DFT results

| Compound | Symmetry | System | Theory | Result | experimental value |
|---|---|---|---|---|---|
| HfZrTiS6 | Cm | +2.4% uniaxial strain along [010] | PET-OMAD-S+D3(BJ) (machine-learned potential) | volume 19.5 Å³ per atom | - |
| Zr3AuZn2 | P4/mmm | - | DFT (PBEsol) | volume 18.3 Å³ per atom | - |
| ordered SnS₀.₄Se₀.₂Te₀.₄ | C2/m | - | MACE-MPA-0 (machine-learned potential) | shear modulus (Hill average) 18.80 GPa; Young's modulus (Hill average) 49.47 GPa; Poisson's ratio (Hill average) 0.316; longitudinal speed of sound in a polycrystal 3.481 km/s; transverse speed of sound in a polycrystal 1.805 km/s; elastic Debye temperature 196.8 K | - |
| Ti₄CO | P2/m | - | MS0 | density of states within about 0.2 eV of the Fermi level 0.732 states/eV per atom | - |
| ordered Sn₀.₁Ge₀.₃Si₀.₆ | I4̄m2 | -2% uniaxial strain along [110] | DFT (r2SCAN) | volume 22.0 Å³ per atom | - |
| Ti₂VMoSi₄ | Pmm2 | - | DFT (r2SCAN) | formation energy -0.36 eV per atom | - |
| HfIrCuIn | F4̄3m | - | DFT (r2SCAN) | formation energy -0.48 eV per atom | - |
| Ge₃Sc₂SeTe₅ | R3m | - | rVV10 | density of states within about 0.4 eV of the Fermi level 0.250 states/eV per atom; shear modulus (Hill average) 19.00 GPa; Young's modulus (Hill average) 47.55 GPa; elastic constant C11 72.32 GPa; elastic constant C12 22.44 GPa; elastic constant C13 18.60 GPa | - |
| AlAsGeSe | P3m1 | - | DD-RSH-CAM | theoretical band gap 1.63 eV | - |
| NaSnBr₃ | Cmc2₁ | +1.5% biaxial strain in the (010) plane | LC-ωPBE | theoretical smallest direct gap 7.579 eV | - |
| HfPt₂Au | I4/mmm | -1% biaxial strain in the (001) plane | DFT (r2SCAN) | lowest optical phonon at the zone centre (negative if imaginary) 107.9 cm⁻¹ | - |
| delta-AuSn | - | - | RPA@r2SCAN | formation energy -0.12 eV per atom | formation enthalpy -30.5 kJ/mol (hexagonal, 298 K) |